Calculated properties

r²SCAN predicts that BeAl2SiN4 in Pc has a volumetric mass density of 3.27 g/cm³, an energy relative to the most stable decomposition products of 20 meV per atom and a cohesive energy per atom of 5.85 eV/atom.

r²SCAN predicts that Nb2O3 in C2/c has a volumetric mass density of 6.87 g/cm³, an energy relative to the most stable decomposition products of 40 meV per atom, a cohesive energy per atom of 6.80 eV/atom and a total density of states (TDOS) at E_F of 0.22 per eV per atom.

r2SCAN+rVV10 predicts that CaLaGa2 in #38 has a volumetric mass density of 4.91 g/cm³, an energy relative to the most stable decomposition products of 28 meV per atom, a cohesive energy per atom of 3.74 eV/atom and a total density of states (TDOS) at E_F of 0.69 per eV per atom.

r2SCAN+rVV10 gives SrCaMg in #129 a volumetric mass density of 2.16 g/cm³, an energy relative to the most stable decomposition products of 28 meV per atom, a cohesive energy per atom of 2.03 eV/atom and a total density of states (TDOS) at E_F of 1.13 per eV per atom.

r²SCAN gives CaCu5-type GdFe5 a volumetric mass density of 7.98 g/cm³, an energy relative to the most stable decomposition products of 9 meV per atom, a cohesive energy per atom of 4.55 eV/atom and a total density of states (TDOS) at E_F of 0.72 per eV per atom.

r²SCAN predicts that L11 PdAg has a volumetric mass density of 11.14 g/cm³, an energy relative to the most stable decomposition products of -10 meV per atom, a cohesive energy per atom of 3.55 eV/atom and a total density of states (TDOS) at E_F of 0.48 per eV per atom.

r2SCAN+rVV10 gives BiSeCl in #62 a volumetric mass density of 6.74 g/cm³, an energy relative to the most stable decomposition products of -30 meV per atom and a cohesive energy per atom of 3.01 eV/atom.

r2SCAN+U+rVV10 predicts that Ge2MoO6 in C2/c has a volumetric mass density of 4.79 g/cm³ and an energy relative to the most stable decomposition products of 143 meV per atom.